With r²SCAN+rVV10, we obtain for wurtzite Al$_{0.75}$Sc$_{0.25}$N alloyed with Mg at 4.17% of the metal sites and O at 4.17% of the non-metal sites (unstressed single-domain crystal, disorder represented by a single Al$_{34}$Sc$_{12}$Mg$_2$N$_{46}$O$_2$ quasirandom cell) (remark: not checked against measurements) a stiffness tensor element c$_{11}$ of 321 GPa, a stiffness tensor element c$_{12}$ of 147 GPa, a stiffness tensor element c$_{13}$ of 129 GPa, a stiffness tensor element c$_{33}$ of 236 GPa and a stiffness tensor element c$_{44}$ of 103 GPa. Calculations on EtCOOH adsorbed on bare NiSi(010), in the setting Pnma, whose b is the shortest axis (coverage 0.89 per nm², reacted: split into C3H5O (on Ni and Si) and OH (on Si), 1 C-O bond opened) with rev-vdW-DF2 (remark: not checked against measurements; the thin slab distorts; the surface is metastable, as it has a lower form; other products may be lower) yield a reactive adsorption energy E$_{ads}$ vs. gas-phase adsorbate (more negative = stronger binding) of -2.57 eV. With r²SCAN on HSE06 geometries, we obtain for C on O's site next to C on Si's site in alpha-quartz SiO2 (space group P3221) (charge -1, spin 1/2, about C1 symmetry, nucleus: C with 1 C at 1.50 Å and 2 Si at 1.85 to 2.08 Å, part of the defect and with the most spin) (remark: this charge is never the stable one; in a test radical the isotropic part was over 25% off the all-electron value) a ¹³C Fermi contact term a of 157 MHz and a b(¹³C) (where A∥ = a + 2b) of 73.3 MHz. With transition-state theory on r²SCAN+rVV10, we obtain for the reaction [I]* + Hf(NMe2)4 → NMe2* + [I]Hf(NMe2)3 (Hf(NMe2)4 = tetrakis(dimethylamido)hafnium) at a full inhibitor layer of iodoethane (bound by EtI → C2H5* + I*; 2.7 per nm²), less one molecule per cell, on clean (111) facet of Cu (1.48 nm² supercell, gas pressure 10 Pa) (remark: not checked against measurements; with estimated vibrations) a log₁₀ of the Arrhenius prefactor for the surface reaction starting from the adsorbed state, in s⁻¹, at 250 °C of 9.9 and a base-10 logarithm of the unimolecular rate constant from the adsorbed state in s⁻¹ at 250 °C of -2.5. Calculations on a peroxide O-O dimer (self-trapped holes, defect charge +2) in amorphous In-Zn-O (1:3 In:Zn) (mean of sites at the valence band edge, Fermi level at the conduction band edge, with respect to the perfect film) with hybrid DFT (HSE06) (remark: a learned potential made the glass; not checked against measurements, and a related check on crystals missed) yield a formation energy at charge +2 of 2.55 eV. Calculations on B replacing Y (BY) in C-type Y$_2$O$_3$ (Wyckoff 8a site, 6-fold coordinated by O, mean neighbour distance 2.28 Å) with DFT (r2SCAN) yield an unpaired electron number in the q = +4 state of 0.0, an unpaired electron number in the q = +1 state of 1 and an unpaired electron number in the q = 0 state of 0.0. With optB88-vdW//rev-vdW-DF2, we obtain for the reaction H2* + Cl* → HCl* + H* on Mo/Si-terminated tetragonal MoSi2(110) (remark: not checked against measurements) a reaction energy E$_{rxn}$, non-interacting separate adsorbates of 1.33 eV. With ωB97M-V//ωB97X-D3(BJ), we obtain for the gas-phase dissociation HfCl3(Me-amd)⁺ → HfCl3 + Me-amd⁺ (rearranged) (Me-amd: N,N'-dimethylacetamidinato) (remark: not checked against measurements) a ΔE of dissociation at 0 K of 5.09 eV.